DFT results

Calculations on Fe3Ni3Pt2 (Pmmm, #47) (+1% biaxial strain in the (010) plane) with EAM (force field) yield an energy relative to the unstrained cell of 0.821 meV/atom and a mean in-plane stress, positive in tension of 1.073 GPa.
With PET-OMat-S (machine-learned potential), we obtain for parascandolaite (potassium magnesium fluoride) (+3% uniaxial strain along [110], other dimensions held) an energy relative to the unstrained cell of 4.346 meV/atom and a uniaxial stress, positive in tension of 3.387 GPa.